Computed values

the reaction CH3CH2CHC* → CH3CHCHC* + H* on Al-terminated Al3Ti(110) by RPBE//rev-vdW-DF2 (remark: not checked against measurements) -> reaction energy (each species adsorbed separately) 0.49 eV
reaction Ru(CH2CHCHCH2)(PhEt)* + O* → Ru(CH2CHCCH2)(PhEt)* + OH* on Ru(10-15), PhEt: ethylbenzene by r2SCAN+rVV10//rev-vdW-DF2 (remark: this method puts whole depositions too far uphill) -> reaction energy (each species adsorbed separately) -1.18 eV
the reaction cyclo[CCH2CH2CHCHCH2CHCH]* → cyclo[CCCH2CH2CHCHCH2CH]* + H* on Rh(211) by optB88-vdW//rev-vdW-DF2 (remark: not checked against measurements) -> reaction energy (each species adsorbed separately) -0.11 eV
amorphous HfO2 surface with an OH density of 6.7 nm⁻², reaction HfCp2Cl2 → Hf(C5H5)2Cl* + Cl* (HfCp2Cl2 = dichlorobis(cyclopentadienyl)hafnium), 1.19 nm² cell by ωB97M-V//r2SCAN+rVV10 (remark: not checked against measurements; one patch of a glass that a learned potential made) -> reaction energy (from the separated reactants to the adsorbed products) -1.56 eV
a-Si3N4 with an areal density of 4.3 per nm² for NH2 and 4.3 per nm² for NH, reaction [C5H7O2]* + TiCl4 → Cl* + [C5H7O2]TiCl3 at a full inhibitor layer of acetylacetone (enol) (bound by Hacac + NH2* → C5H7O2* + NH3; 3.4 per nm²), 1.16 nm² cell by r2SCAN+rVV10 (remark: not checked against measurements; its edge-sharing tetrahedra may be unusually reactive; one patch of a glass that a learned potential made; the slab has a lower form) -> reaction energy (from the separated reactants to the adsorbed products) -1.24 eV, reaction energy (from the separated reactants to the separated products) -0.28 eV
the reaction H2O* + Cl* → HCl* + OH* on Al/Rh-terminated RhAl(110) by optB88-vdW//rev-vdW-DF2 (remark: not checked against measurements) -> reaction energy (each species adsorbed separately) 0.81 eV
Cl-covered Si(001)-2×1, reaction SiH4(g) + Cl* → SiH3* + HCl(g) (exchange with a surface group; the two bonds swap partners) at a surface Si atom, 2.36 nm² cell by rev-vdW-DF2//r2SCAN+rVV10 (remark: not checked against measurements; other bonds change too) -> reaction energy (from the separated reactants to the separated products) 0.56 eV, reaction energy (from the separated reactants to the adsorbed products, before desorption) 0.71 eV
SiO2 glass with six Si atoms per OH group (represented by Si36O75H6), reaction Si-OH + H2O → Si-OH + H2O of one molecule with one Si-OH bond, at one 1.62 Å bond picked for a low product, with the attacked Si bonded to 4 O, and the leaving O to 1 H and 1 Si at an angle of 116° to the bond by r2SCAN+rVV10 (remark: this method missed its lab check on reaction energies; the glass is a bond-switching model; an exchange, so it measures only a rearrangement of the glass) -> reaction energy (from the free gas and the empty glass, with the by-product removed to the gas, negative if favourable) -0.05 eV